{"formula": "bare TiN (100) substrate", "case": "surface Ti atom (bonded to 5 N, and to Cl of the adsorbate; level with the adsorbate-free surface's top heavy atom) beside reacted SiH3Cl (split into SiH3 (on N and Ti) and Cl (on Ti)), adsorbed at a surface density of 0.86 × 10¹⁴ per cm²", "xc": "RPBE ΔSCF on r²SCAN+rVV10 geometries", "remark": "its lab check passed, but had no case like this; its calibration, in a metal, may not carry over; other products may be lower", "core-level Ti 2p3/2 binding energy (from the Fermi level, calibrated to one measured line) [eV]": 454.91}
{"formula": "TiO2(101) (anatase, clean surface)", "case": "surface Ti atom (bonded to 3 O, and to N of the adsorbate; 0.9 Å above the adsorbate-free surface's top heavy atom) beside the adsorbed product of the step Hf(NMe2)3* → Hf(NMe2)2* + NMe2* (earlier: Hf(NMe2)4 dissociates at its bond to NMe2), adsorbed at a surface density of 0.86 × 10¹⁴ per cm²", "xc": "PBEsol ΔSCF on r²SCAN+rVV10 geometries", "remark": "its lab check passed, but had no case like this; its calibration, in a metal, may not carry over; the product may have lower forms; less sure, as electrons probably drifted into a level that the hole pulls down; less sure for a transition metal in a compound", "core-level Ti 2p3/2 binding energy (from the vacuum level of the adsorbate-free surface, calibrated to one measured line) [eV]": 461.92}